DFT results

Task: estimate the DFT-r2SCAN result for a (100) film of Rb2CdF2Cl2 (about 9 Å thick (on the ordered crystal's own axes), with Cu for the outermost Cd).
Answer: ionization potential 5.64 eV

Task: estimate the DFT-HSE06 result for the (110) facet of MgY2F8 (C2/m) (d_slab = 11.0 Å).
Answer: ionization potential 9.48 eV

Q: What does HSEsol give for the (010) facet of Cd3S2Se (Cc) (d_slab = 10.9 Å)?
A: The ionization potential is 6.44 eV.

Task: estimate the DFT-r2SCAN result for the (100) facet of AgTlI2 (I4/mcm) (d_slab = 8.2 Å).
Answer: ionization potential 6.15 eV

Q: What does DFT-PBEsol give for the (100) surface of K2CuVSe4 (Fddd) (4.2 Å film)?
A: The ionization potential is 3.83 eV.

Task: estimate the DFT (LDA) result for the (11-20) facet of cadmium cyanamide (R-3m) (d_slab = 5.3 Å).
Answer: ionization potential 5.34 eV

Task: estimate the HSEsol result for a (10-10) film of Cs2LaAgI6 (about 7 Å thick, with Br for the outermost I).
Answer: ionization potential 5.84 eV

Task: estimate the HSE06+D3(BJ) result for an ultrathin sheet of Hf3VS4Se4 (Pm) (1-layer slab).
Answer: ionization potential 6.23 eV